Simulation summary

When interstitial Br in MoN in Pnma (most stable site, Br taken from HBr with release of H2) is calculated with PBEsol on rescaled r2SCAN geometries (remark: not checked against measurements; the defect's cell may have distorted, which slightly raises its energy; the small cell strains the interstitial, raising its energy), the solution energy (without zero-point energy) is 8.47 eV and the solution energy (with zero-point energy from r2SCAN) is 8.49 eV.

We ran B2GP-PLYP-D3(BJ)//ωB97X-D3(BJ) on the gas-phase dissociative ionization e⁻ + ZnEt(SMe) → ZnEt + SMe⁺ (rearranged) + 2 e⁻ (remark: not checked against measurements) and found that its thermochemical threshold energy at 0 K is 11.19 eV.

We ran PBEsol on HSE06 geometries on the complex formed by O-site C and Hf-site W in ordered Hf$_{0.5}$Zr$_{0.5}$O$_{2}$ in Pc (polar orthorhombic phase, Hf and Zr in alternate (001) planes, charge +1, spin 1/2, on the O site with 2 Hf and 1 Zr at a mean 2.11 Å, about C1 symmetry, nucleus: W with 1 C at 1.85 Å and 6 O at 1.99 to 2.28 Å, part of the defect, 1.85 Å from the atom with the most spin) (remark: transition-metal guests' couplings missed their lab check; this charge is never the stable one; the orbital term is left out, and may be large; the isotropic part lacks core polarization) and found that its axial ¹⁸³W hyperfine coupling b (A∥ = a + 2b) is -8.98 MHz.

We ran harmonic transition-state theory on r2SCAN+rVV10//rev-vdW-DF2 on the reaction CH3CHCH2N(CH3)CH3* → CH3CHCH2* + N(CH3)2* on Al-terminated Ni2Al3(10-11) (remark: the same calculation in rev-vdW-DF2 missed its lab check on barriers) and found that its log10 of the forward rate constant in s⁻¹ (200 °C) is 2.1, its log10 of the forward rate constant in s⁻¹ (300 °C) is 4.4, its log10 of the forward rate constant in s⁻¹ (400 °C) is 6.0 and its log10 of the backward rate constant in s⁻¹ (300 °C, per site at unit coverages) is -5.2.